Simulation summary

1. cubic SrMg(110) contact to tetragonal LiOH(001): r2SCAN+rVV10 with HSE06 band edges (remark: this method failed a lab check: a barrier's change between two metals on one substrate) Ec − EF at the interface 0.71 eV, EF − Ev at the interface 5.48 eV
2. Hf5Si3 on Si(110), with segregated Cl: r2SCAN with HSE06 band edges (remark: this method failed its lab check) Ec − EF at the interface 0.58 eV, EF − Ev at the interface 0.54 eV
3. ZnO(0001)–Nb4N5 interface: r2SCAN with HSE06 band edges (remark: this method failed its lab check) Ec − EF at the interface -0.12 eV, EF − Ev at the interface 2.62 eV
4. InAlAs2(110)–TiPt3 interface: r2SCAN with HSE06 band edges (remark: this method failed its lab check) Ec − EF at the interface 0.43 eV, EF − Ev at the interface 0.93 eV